amorphous SiO2 slab bearing 4.1 OH per square nanometer of surface, band of the O-H stretch of OH bonded to Si (2 modes per cell) at the reacting site before the step O-H* + SiMe3(OMe) → O-SiMe2(OMe)* + CH4, simulation cell of 1.5 nm² by rev-vdW-DF2 (remark: one small patch, and a learned potential made the glass) -> mean length of the stretching bonds 0.970 Å